First-principles data

| Formula | Space group | Theory | Result |
|---|---|---|---|
| Li3NiMnAlMo2O8 | C222 | r2SCAN+U | highest magnetic moment on any atom 4.13 Bohr magnetons; magnetization 0.00 T; lowest energy among non-FM spin configurations, referenced to FM -127 meV per magnetic atom |
| Sb2SiTe5 | C2/c | r2SCAN+rVV10 | volume per atom 32 Å³/atom |
| CoPd2H2 | R-3m | r²SCAN | magnetization M 0.0 μB/atom |
| GeMoSe5 | P-1 | r2SCAN+rVV10 | magnetization M 0.0 μB/atom |